DFT results

Calculations on S at the Σ5 (210)/[001] symmetric tilt GB in body-centred cubic Mo (Mo-site substitution in the boundary plane, coverage one solute per 0.89 nm²) with r2SCAN meta-GGA (remark: this method missed its lab check) yield a segregation energy relative to a substitutional site in bulk Mo (negative = favorable segregation) of -2.68 eV.
Calculations on Ru at the coincidence interface of Mo(110) with β-Si3N4(0001) (one solute atom per 1.05 nm², matched at 15:2 surface cells, rotated by 19.5°, Si3N4 strained by 3.6% and 1.5%) with DFT (PBEsol) (remark: not checked against measurements; an idealized interface, with no sites tried inside the Si3N4) yield a minimum segregation energy over all sites, relative to a substitutional site in bulk Mo (negative if bound) of -1.32 eV.
Calculations on Mn segregant at the O-terminated Mo(110)/SiO2(0001) coincidence interface (SiO2 as α-quartz) (one impurity atom per 1.19 nm², near-coincidence match of 17:6 surface cells, in-plane rotation 4.7°, misfit accommodated by straining SiO2 -0.9% and -4.3%) with r2SCAN meta-GGA (remark: not checked against measurements; an idealized interface, with no sites tried inside the SiO2; the partner has distorted) yield a minimum segregation energy over all sites, relative to a substitutional site in bulk Mo (negative if bound) of -0.87 eV.
With DFT (PBEsol), we obtain for F at the coincidence interface of Mo(001) with TiN(001) (one solute atom per 0.79 nm², matched at 8:9 surface cells, rotated by 45°, TiN strained by -0.7% and -0.7%) (remark: not checked against measurements; an idealized interface, with no sites tried inside the TiN) a minimum segregation energy over all sites, relative to a substitutional site in bulk Mo (negative if bound) of -3.68 eV.
Calculations on Nb at the Mo(110)/N-terminated wurtzite AlN(000-1) coincidence interface (one impurity atom per 0.84 nm², near-coincidence match of 6:5 surface cells, in-plane rotation 19.5°, misfit accommodated by straining AlN 1.4% and -0.6%) with r2SCAN meta-GGA (remark: not checked against measurements; an idealized interface, with no sites tried inside the AlN) yield a minimum segregation energy over all sites, relative to a substitutional site in bulk Mo (negative if bound) of -0.45 eV.
Calculations on magnesium segregated at the Mo(110)∥Ru(0001) coincidence interface (substituting on the most open Mo site, one solute atom per 1.05 nm², matched at 15:16 surface cells, rotated by 24.7°, Ru strained by 3% and 0.9%) with r2SCAN meta-GGA (remark: not checked against measurements; an idealized interface, with no sites tried inside the Ru) yield a segregation energy relative to a substitutional site in bulk Mo (negative = favorable segregation) of -0.30 eV.
Calculations on aluminum segregated at the Mo(110)∥Si-terminated 3C-SiC(111) coincidence interface (substituting at the Mo site of greatest compression, areal density one solute per 0.84 nm², 6:5 cell matching, rotation angle 19.5°, SiC in-plane strains of 2.3% and 0.2%) with r2SCAN meta-GGA (remark: not checked against measurements; an idealized interface, with no sites tried inside the SiC) yield a segregation energy relative to a substitutional site in bulk Mo (negative = favorable segregation) of 0.18 eV.